formula  symmetry  case  theory  remark  result
lithium hexafluorostannate (Li2SnF6)  P4_2/mnm, #136  neutral Li_Sn defect, 36 atoms/cell  GGA-PBEsol  -  total spin moment m_s of the cell 3 μB; maximum atom-resolved spin moment 0.494 μB
MgHfNiCu(110) surface  F-43m, #216  d_slab = 6.6 Å  r²SCAN  -  ⟨d_NN⟩ 2.596 Å; film thickness t from the outermost nuclear positions 4.649 Å; separation of the closest pair of atoms 2.479 Å
YAg8  I4/mmm, #139  -  r²SCAN  -  electronic DOS in a window of about ±0.2 eV centered on the Fermi energy 0.395 states/eV per atom
weissbergite (TlSbS2)  P-1  (100) surface, 8.6 Å film  r2SCAN+SOC  doubtful: it includes the strain energy of another functional's geometry  E_surf 0.25 J m-2